First-principles data

According to r2SCAN meta-GGA, Sc4PdIn3 [P4/mmm] has a maximum magnon propagation speed of 27 km s⁻¹. At the r2SCAN meta-GGA level, trigonal PtAgSbO₆ [P-31c, #163] shows a maximum magnon propagation speed of 46 km s⁻¹. At the r2SCAN meta-GGA level, monoclinic iron ruthenium antimonide FeRuSb₄ [P2/m, #10] (remark: With all its spins parallel, the crystal lies 41 meV per spin above this order in r2SCAN, which is far less than in the model. So its spins don't follow the model, and none of these values can be relied on) shows a maximum magnon propagation speed of 140 km s⁻¹. According to r2SCAN meta-GGA, La2CoAuN [P4/mmm] has a maximum magnon propagation speed of 61 km s⁻¹. According to r2SCAN meta-GGA, tetragonal VCo₄Al₅ intermetallic [P4/mmm, #123] (remark: The state that began with all its spins parallel has moments of quite other sizes and reversed spins on V and Co2, and lies 24 meV per spin above this order in r2SCAN, which is far less than spins in those directions do in the model. So its spins don't follow the model, and none of these values can be relied on) has a maximum magnon propagation speed of 190 km s⁻¹. According to r2SCAN meta-GGA, tetragonal scandium iron aluminum silicide Sc₂FeAl₄Si₂ [I4/mmm, #139] has a maximum magnon propagation speed of 160 km s⁻¹. According to r2SCAN meta-GGA, tetragonal Mo₅Cr₄ intermetallic [I4/mmm, #139] (remark: The state that began with all its spins parallel has lost its moments, and lies 208 meV per spin above this order in r2SCAN, which is far less than parallel spins do in the model. So its spins don't follow the model, and none of these values can be relied on) has a maximum magnon propagation speed of 290 km s⁻¹. According to r2SCAN meta-GGA, AgTeO4 [Pca21] has a maximum magnon propagation speed of 46 km s⁻¹. According to r2SCAN meta-GGA, low-temperature tetragonal NiLa₂O₄ has a maximum magnon propagation speed of 63 km s⁻¹ and a slowest spin-wave velocity vsw of 0.52 km s⁻¹. According to r2SCAN meta-GGA, tetragonal Hf₂FeAu intermetallic [P4/mmm, #123] has a maximum magnon propagation speed of 40 km s⁻¹ and a slowest spin-wave velocity vsw of 33 km s⁻¹. At the r2SCAN meta-GGA level, tetragonal Al₂PdIr₂CoTi₂ [P-4m2, #115] shows a maximum magnon propagation speed of 19 km s⁻¹. According to r2SCAN meta-GGA, monoclinic yttrium gallium sulfide Y₄Ga₂S [C2/m, #12] has a maximum magnon propagation speed of 37 km s⁻¹ and a slowest spin-wave velocity vsw of 25 km s⁻¹.